According to r2SCAN+rVV10, BaSn2O2(OH)2 (P21/m) has an electron effective mass parallel to the layers of 0.73 m0, an electron effective mass for density of states calculations of 1.3 m0, a 300 K effective density of conduction-band states NC of 3.8e+19 cm^-3, an energy offset of the second conduction band from the first of 0.00 eV, a hole effective mass mh* of 1.9 m0 and an intralayer hole effective mass of 1.4 m0.